At the r2SCAN0 level, NaCaP (space group P4/nmm) shows a theoretical energy gap of 3.09 eV.

At the DFT-HSE06 level, Mg₃Y₆CuNi₂ (space group Cmmm) shows a theoretical energy gap of 0.00 eV.

According to DFT-HSE06, Zr₂Pt₂GaSb (space group I-42d) has a theoretical energy gap of 1.43 eV.

According to BEEF-vdW, HgGeS (space group P3m1) has a theoretical energy gap of 1.69 eV.

At the HSEsol+SOC level, In5Al3As8 (space group R3m) shows a theoretical energy gap of 0.87 eV.

At the HISS level, YScIn2N4 (space group P4mm) shows a theoretical energy gap of 2.11 eV.

According to r2SCAN0, Cd₃S₂Se (space group Cmc2₁) has a theoretical energy gap of 2.92 eV.

According to GW (G₀W₀@r2SCAN), Ge2Sn3S4Se6 (space group P3m1) has a theoretical energy gap of 0.75 eV.

According to r2SCAN+SOC, Ni4MnGe3 (space group Im-3m) (remark: not the ground state) has a theoretical energy gap of 0.00 eV.

At the DFT-r2SCAN level, SnPb₅Si₂ (space group Amm2) shows a theoretical energy gap of 0.00 eV.

At the DFT-HSE06 level, Nb₂WMo (space group Pmmm) shows a theoretical energy gap of 0.00 eV.

At the DSH level, PbMg₃SeTe₃ (space group P3m1) (lattice parameters set to HgMg₃SeTe₃ values) shows a theoretical energy gap of 2.29 eV.

At the DFT-r2SCAN level, RuRh₃ (space group P4/mmm) shows a theoretical energy gap of 0.00 eV.

At the DFT-HSE06 level, Au₂HgGeS₂Te₂ (space group Fmm2) shows a theoretical energy gap of 0.27 eV.

At the DFT-r2SCAN level, Sr₂SeH₂ (space group I4/mmm) shows a theoretical energy gap of 2.66 eV.

According to r2SCAN+D3(BJ), ZrTi2S3Se3 (space group P3m1) has a theoretical energy gap of 0.00 eV.

At the DFT-r2SCAN level, TaC₂ (space group P6/mmm) shows a theoretical energy gap of 0.00 eV.

According to optB88-vdW, Tl₂ICl (space group Amm2) (biaxially strained by -0.5% in the (001) plane) has a theoretical energy gap of 1.63 eV.

According to DD-r2SCANH, magnesium metasilicate post-perovskite (space group Cmcm) (+2% uniaxial deformation along [010]) has a theoretical energy gap of 8.78 eV. In the lab, unstrained MgSiO3 (enstatite, Pbca) shows a band gap of 8.8 eV (300 K, normal-incidence specular reflectance).

At the HSE06+D3(BJ) level, TaS₂H (space group R3m) shows a theoretical energy gap of 2.72 eV.

According to AM05, Ti₂Ge₂O₇ (space group C2/m) has a theoretical energy gap of 0.00 eV.

According to BLYP, RuAl₃ (space group Cmcm) (lattice parameters set to NiAl₃ values) has a theoretical energy gap of 0.00 eV.

At the DFT-HSE06 level, Hg₅S₄Te (space group I-4m2) (lattice parameters set to Cd₅S₄Te values) shows a theoretical energy gap of 0.00 eV.

At the DFT-HSE06 level, CaAg3Ga2 (space group Cmmm) (-2% biaxial strain in the (001) plane) shows a theoretical energy gap of 0.00 eV.